Simulation summary

With DD-PBE0 on HSE06 geometries, we obtain for the vacancy-niobium pair (VO–NbHf) in monoclinic HfO₂ (space group #14) (charge 0, spin 1/2, on the O site with 4 Hf at a mean 2.20 Å, about C1 symmetry, nucleus: Hf with 6 O at 2.02 to 2.26 Å, 3.33 Å from the atom with the most spin) a local spin population from Voronoi analysis of -0.003 electrons.
With RPBE//r2SCAN+rVV10, we obtain for the reaction H(g) + Br* → HBr(g) (abstraction by a radical) at a surface Si atom on bromine-covered silicon (111) surface (1.15 nm² cell) (remark: not checked against measurements; its electronic state is in doubt) an adsorption energy of the reactant before it reacts (negative values mean binding) of -0.34 eV.
With PBEsol ΔSCF on r2SCAN+rVV10 geometries, we obtain for a C atom (bonded to 3 F and C) of intact adsorbed CF3COOH on clean (101) face of TiO₂ in the anatase structure (coverage 0.86 per nm²) (remark: its lab check passed, but had no case like this) a C 1s BE (vs. E_vac of the adsorbate-free surface, one-point calibration to experiment) of 297.78 eV.
Calculations on the aqueous cleavage of the Si-Si bond of SiH₂(NH₂)-SiH₃ (a cluster model of silicon-rich nitride) by HF (3 further explicit waters, etchant at 1 mol/L, associative path) with DLPNO-CCSD(T)/CBS//B3LYP-D4 plus ωB97M-V/SMD solvation (remark: this method missed its lab check; the change with temperature is unreliable; probably overstates the barrier, as another protonated group would leave first) yield a log10 of the pseudo-first-order Eyring rate constant per bond in s⁻¹ at 80 °C and 1 mol/L etchant of -1.1.